DFT results

- gaseous NbF4(NHtBu), name: (tert-butylamido)tetrafluoroniobium: ωB97X-D3(BJ) largest F-Nb-N angle 117 degrees
- bare wurtzite ZnO(10-10), Ti atom (in Cl2Ti; bonded to 2 Cl, and to 4 O of the surface) of the adsorbed product of the step TiCl3* → TiCl2* + Cl* (earlier: TiCl4 dissociates at its bond to Cl), coverage 0.75 per nm²: PBEsol ΔSCF on r2SCAN+rVV10 geometries (remark: not checked against measurements; the product may have lower forms; less sure, as electrons probably drifted into a level that the hole pulls down; less sure for a transition metal in a compound) core-level Ti 2p3/2 binding-energy shift (relative to Ti bonded to 4 Cl in gaseous TiCl4) -2.32 eV
- titanium substituting for cobalt at the coincidence interface between Si-terminated CoSi2(111) and Ru(0001), one solute per 0.86 nm² of interface, lattice-matched at 7:13 surface cells with a 5.2° twist, mismatch strain of 2% and 2% taken up by Ru: DFT (PBEsol) (remark: not checked against measurements; an idealized interface, with no sites tried inside the Ru) segregation energy from its most stable form, off the lattice sites beside an empty Co site, in bulk CoSi2 (negative if bound) (most stable site) -0.99 eV
- initially bare hexagonal La2O3(0001), after replacing 3.3 O per nm² by 2 Br each, removal of one surface atom as LaBr3(g), 1.20 nm² cell: HSE06//r2SCAN+rVV10 (remark: not checked against measurements; a rebuilt layer, which a real surface needn't reach; an upper bound) removal energy (at the easiest site found, with any ligands taken from the surface) 4.89 eV
- surface decomposition of CH2NH2* to CHNH2* + H* on the Al termination of Ni2Al3(10-11): optB88-vdW//rev-vdW-DF2 (remark: the same calculation in rev-vdW-DF2 missed its lab check) activation barrier from the adsorbed reactant 1.59 eV
- OH-terminated amorphous SiO2 (4.1 OH/nm²), reaction O-H* + O-GeF3* → (O)2GeF2* + HF (later ligand exchange; following O-H* + GeF4 → O-GeF3* + HF; the grafted Ge is bonded to one O and one OH of the surface), surface cell area 1.45 nm²: RPBE//r2SCAN+rVV10 (remark: r2SCAN+rVV10 missed its lab check on barriers; one patch of a glass that a learned potential made) activation barrier 0.96 eV, reverse barrier (from the adsorbed products) 0.60 eV
- the reaction CH3* → CH2* + H* on Si-terminated NiSi2(111) precovered with 5.2 CH3 per nm², 1.15 nm² cell: harmonic transition-state theory on optB88-vdW//rev-vdW-DF2 (remark: the same calculation in rev-vdW-DF2 missed its lab check on clean surfaces' barriers) log10 of the forward rate constant in s⁻¹ (200 °C) -4.4, log10 of the forward rate constant in s⁻¹ (300 °C) -1.4, log10 of the forward rate constant in s⁻¹ (400 °C) 0.6, log10 of the backward rate constant in s⁻¹ (300 °C, per site at unit coverages) 5.7
- reaction Ru(dmbd)(CO)3* → Ru(CO)3* + dmbd* on Al-terminated RuAl(100) precovered with 1.9 CH3CH(CH2)CH3 per nm², 1.61 nm² cell, dmbd: 2,3-dimethylbutadiene: optB88-vdW//rev-vdW-DF2 (remark: the same calculation in rev-vdW-DF2 missed its lab check on clean surfaces' barriers; any barrier to entering the layer is left out; DFT didn't follow the whole path) energy of the transition state relative to the gas-phase reactant -1.33 eV